DFT results

With DFT (r2SCAN), we obtain for the (310) surface of LiCu4 (I4/m) a surface energy of 1.37 J/m².
With r²SCAN+rVV10, we obtain for orthorhombic CrSBr(001) covered by cubic ScS(100) a shortest distance across of 2.91 Å and an interface dipole of -2.50 eV.
With HSE06 + SOC, we obtain for the Ge/Si$_{1-x}$Ge$_{x}$ (x = 0.9375) heterojunction, strained to Ge (001) an electron barrier from the first layer into the second of 0.00290 eV, a hole barrier from the first layer into the second of 0.0418 eV, a calculated first layer's gap of 0.716 eV and a calculated second layer's gap of 0.760 eV.
Calculations on the (001) surface of Mn3FeCo4 (P4/mmm) with DFT (r2SCAN) yield a surface energy of 2.40 J/m².
Calculations on cubic AgCl(110) covered by cubic SiGe(110), lattice match 2 with r²SCAN+rVV10 yield a work of separation of 1.20 J/m², a shortest distance across of 2.14 Å and an interface dipole of -0.780 eV.
Calculations on ZrSi2 on CdSe(10-10) with DFT (r2SCAN) yield an interface energy of -0.345 J/m².
With r²SCAN+rVV10 with HSE06 band edges, we obtain for rhombohedral KPrO$_{2}$(10$\bar{1}$4)/cubic Cu$_{3}$VS$_{4}$(100) (remark: 4f levels left out) a conduction offset (film less substrate) of 2.27 eV.
Calculations on the AlAs$_{1-x}$P$_{x}$ (x = 0.375)/Al$_{x}$Ga$_{1-x}$As (x = 0.3125) heterojunction, strained to GaAs (001) with HSE06 + SOC yield an electron barrier from the first layer into the second of 0.314 eV, a hole barrier from the first layer into the second of -0.531 eV, a calculated first layer's gap of 1.93 eV and a calculated second layer's gap of 1.72 eV.
With r²SCAN+rVV10, we obtain for face-centered cubic Au(111) covered by orthorhombic TiGe$_{2}$(001), lattice match 2 a work of separation of 2.46 J/m², a shortest distance across of 2.53 Å and a contact potential of -1.41 eV.
With r²SCAN+rVV10 with HSE06 band edges, we obtain for I41/amd SrCu2O2(100) on Fd-3m Si(110) a valence offset (film less substrate) of -1.06 eV and a conduction offset (film less substrate) of 0.913 eV.
With r²SCAN+rVV10 with HSE06 band edges, we obtain for Pm-3m ScF3(110) on Fm-3m K2Te(110) a valence offset (film less substrate) of -6.06 eV and a conduction offset (film less substrate) of -0.0480 eV.
Calculations on tetragonal Sr$_{3}$SiO$_{5}$(100) covered by orthorhombic Cd$_{2}$GeAs$_{4}$(001) with r²SCAN+rVV10 yield a work of separation of 0.567 J/m², a shortest distance across of 2.24 Å and an interface dipole of 2.10 eV.